Simulation summary

Task: estimate the a mean-field microkinetic model on r²SCAN+rVV10//rev-vdW-DF2 (worse than guessing on published processes) result for thermally driven Ru ALD on the Ru(0001) substrate from the acetylacetonate precursor Ru(acac)2(CO)2 with subsequent HI and final H2 doses (doses: 10 Pa for 2 s then 100 Pa for 10 s then 100 Pa for 10 s, with 5 s purges, acac: acetylacetonate) (remark: this model missed its lab check; the model has no sink for the precursor's carbon, so any that stays limits growth; no growth of Ru, with solid C favoured; that may be false, as this functional puts deposition too far uphill; not yet steady).
Answer: net Ru growth per cycle at 100 °C 0.012 atoms/nm²